Computed values

compound; space group; case; theory; remark; result
ZnSnO2; P4mm; -; vdW-DF-cx; -; V/N 16.4 A^3/atom
SrZn5; P6/mmm; -; DFT-r2SCAN; -; calculated E_g 0.00 eV
GaS; -; sheet, +1% uniaxial strain in its plane, at right angles to a shortest lattice vector, other dimensions held; HSE06@PBE; -; ionization potential (IP) 6.77 eV
Al2InGa3Sb6; P31m; -; DFT (LDA); -; calculated E_g 0.00 eV
MnVP2; P-3m1; -; PET-OMat-S (machine-learned potential); -; "elastic modulus C44 202.3 GPa; Voigt-Reuss-Hill Poisson ratio ν_VRH 0.238; v_L (polycrystal) 7.027 km/s; aggregate shear-wave velocity V_S 4.119 km/s; Debye characteristic temperature from elastic data 581.6 K"
CoRuAl2; P4/mmm; -; PET-OMat-S (machine-learned potential); -; incompressibility 180 GPa
HfZr3Si8; Amm2; -; DFT-PBE; -; formation energy -0.64 eV per atom
CsCdI2Br; C2; -; DFT-PBEsol; -; "highest zone-center phonon frequency of the computed cell 149.2 cm-1; E − E(Pmmm ordering) 7.589 meV/atom"
CuAu-ordered GaAlAs2; -; -; DFT-PBE; doubtful; static k value 14.2
TaWMo2N4; P3m1; -; DFT-PBE; -; density of states within about 0.4 eV of the Fermi energy 0.411 states/eV per atom
KSbO2; R-3m; -; SCAN; -; calculated lowest direct band-gap energy E_dir 1.616 eV
NaLiBi2F12; R-3m; -; SevenNet-0 (machine-learned potential); without LO-TO splitting; ω_max(Γ) 552 cm-1